DFT results

Compound & Symmetry & Case & Functional & Remark & Result \\
\hline
Pd$_{3}$Ni & P6$_{3}$/mmc, No. 194 & - & PBEsol+SOC & - & density of states within about 0.2 eV of the Fermi energy 2.006 states/eV per atom; largest atomic spin magnetic moment 0.889 μ_B; max. abs. orbital moment on a single atom 0.103 μ_B \\
RhCo & - & (110) slab, film thickness ~9 Å, {100}-oriented with respect to the parent cubic axes, Al in place of the outermost Co & DFT-r2SCAN & - & density of states within about 0.2 eV of the Fermi energy 0.759 states/eV per atom; spin polarisation near the Fermi level -58.45 %; largest atomic spin magnetic moment 2.133 μ_B \\
matlockite-type GdOCl & - & (100)-oriented surface, 5.8 Å slab & DFT-PBEsol & - & valence band maximum below the vacuum level 5.5 eV \\
HfPdAgAl & F$\bar{4}$3m, No. 216 & (110)-oriented surface, 13.6 Å slab & DFT-PBEsol & - & density of states within about 0.2 eV of the Fermi energy 0.574 states/eV per atom \\
ordered Cd$_{0.5}$Hg$_{0.5}$S$_{0.75}$Te$_{0.25}$ & Pm, No. 6 & neutral Hg antisite on the Te site, periodic cell with 32 atoms & r²SCAN0 & - & calculated largest energy gap near the Fermi level 1.832 eV; calculated energy gap between occupied and unoccupied states 1.832 eV \\
cubic double perovskite Ba$_{2}$YNbO$_{6}$ & - & (110)-oriented surface, 5.9 Å slab & DFT-r2SCAN & - & average nearest-neighbour interatomic distance 2.112 angstrom; extent of the slab's atomic coordinates along the surface normal 5.135 angstrom; closest atom–atom distance 1.828 angstrom \\
AuSb$_{2}$S$_{2}$ & P2$_{1}$/m, No. 11 & - & DFT-HSE06 & doubtful: it includes the strain energy of another functional's geometry & ΔH$_{f}$ -0.1 eV/atom \\
LaScNi$_{2}$Si$_{2}$ & - & (11$\bar{2}$0) slab, ca. 8 Å thick, in the ordered crystal's own setting & DFT-PBEsol & - & density of states within about 0.2 eV of the Fermi energy 0.663 states/eV per atom \\